Simulation summary

We ran PBEsol on cubic ZnHfF<sub>6</sub> (No. 225) and found that its computed E<sub>g</sub>^dir is 6.849 eV.
When trigonal Zr<sub>2</sub>SnPtSe<sub>8</sub> (No. 156) is calculated with HSE06+D3(BJ), the computed E<sub>g</sub>^dir is 1.451 eV.
We ran PBE0+SOC on stannite Cu<sub>2</sub>HgSiTe<sub>4</sub> (No. 121) (uniaxial [100] strain of -0.8%) and found that its computed E<sub>g</sub>^dir is 1.275 eV, its elastic strain energy is 0.238 meV atom⁻¹ and its uniaxial stress (+ tensile, − compressive) is -0.338 GPa.
When cubic Hf<sub>3</sub>ZrO<sub>8</sub> (No. 215) is calculated with HSE06, the computed E<sub>g</sub>^dir is 6.035 eV.